Computed values

BeThN2 in Pna21; r2SCAN; volume per atom: 15.2 A^3/atom